Simulation summary

compound; space group; system; theory; average volume per atom [Å³ per atom]
In2GaAs2Sb; P-3m1; -1.6% (0001) biaxial strain; DFT-PBE; 23.7
Ga8PAs7; Pm; -; PET-OMAD-S (machine-learned potential); 22.4
HfZr2GeO8; Amm2; 4.5 GPa; PET-OMat-S+D3(BJ) (machine-learned potential); 10.8
ZrAl2; Fddd; -; DFT-PBEsol; 18.6